Calculated properties

1. Sr2Ir3AgSn4 (space group #115), neutral Sn vacancy defect (site 2 of 3), 30 atoms per supercell: HISS density of states N(E) averaged over approximately E_F ± 0.4 eV 0.481 states/eV per atom
2. Ag3As2O8 (space group P-1), neutral O vacancy (site 4 of 4), 26-atom cell: OFR2 density of states N(E) averaged over approximately E_F ± 0.4 eV 0.311 states/eV per atom
3. Zr8Ga4CN3 (space group #164), neutral N vacancy defect (site 1 of 2), 48 atoms per supercell: r²SCAN+rVV10 density of states N(E) averaged over approximately E_F ± 0.4 eV 0.392 states/eV per atom
4. ordered Sn0.2Ge0.8 (space group #12): r²SCAN-L (remark: doubtful) density of states N(E) averaged over approximately E_F ± 0.4 eV 0.114 states/eV per atom
5. Zr5TaSb2 (space group #15), neutral Ta vacancy defect, 32 atoms per supercell: HSE06 hybrid DFT density of states N(E) averaged over approximately E_F ± 0.4 eV 0.725 states/eV per atom
6. Mg5Zn2In (space group #69): HISS density of states N(E) averaged over approximately E_F ± 0.4 eV 0.332 states/eV per atom
7. Mg2LaPd (space group #63), substitutional Pb on the Mg site, site fraction 1/12: r2SCAN meta-GGA density of states N(E) averaged over approximately E_F ± 0.4 eV 0.518 states/eV per atom
8. Y2PTe (space group P63/mmc), Dy substituting for Y, 1 in 16: DFT (PBEsol) density of states N(E) averaged over approximately E_F ± 0.4 eV 0.520 states/eV per atom, DOS spin polarization near E_F -26.09 %, net spin magnetic moment per cell 4.579 μB, maximum atom-resolved spin moment 4.620 μB
9. Ta5NbW6 (space group #71): HSE06 hybrid DFT density of states N(E) averaged over approximately E_F ± 0.4 eV 0.652 states/eV per atom
10. La2Ir2Ni (space group #12), substitutional Co on the Ir site, site fraction 1/12: BEEF-vdW density of states N(E) averaged over approximately E_F ± 0.4 eV 0.702 states/eV per atom
11. SrMoF6 (space group #225), neutral Mo vacancy defect, 32 atoms per supercell: r²SCAN+rVV10 (remark: doubtful: the average over energy may be far from the value at the Fermi level itself, and can even change the other way) density of states N(E) averaged over approximately E_F ± 0.4 eV 0.394 states/eV per atom
12. L12 Pt3Ag (space group #221), substitutional Zr on the Ag site, site fraction 1/8: HISS density of states N(E) averaged over approximately E_F ± 0.4 eV 0.600 states/eV per atom
13. CaMg2Pd9 (space group #123), substitutional Zn on the Mg site, site fraction 1/4: M11-L density of states N(E) averaged over approximately E_F ± 0.4 eV 0.614 states/eV per atom
14. Sr2Al3Sn (space group R-3m), Ca substituting for Sr, 1 in 8: HSE06 hybrid DFT density of states N(E) averaged over approximately E_F ± 0.4 eV 0.329 states/eV per atom
15. RhAl3 (space group P42/mnm): DFT-LDA density of states N(E) averaged over approximately E_F ± 0.4 eV 0.225 states/eV per atom
16. PtNiCuRu (space group #44): DFT (PBEsol) (remark: doubtful) density of states N(E) averaged over approximately E_F ± 0.4 eV 1.371 states/eV per atom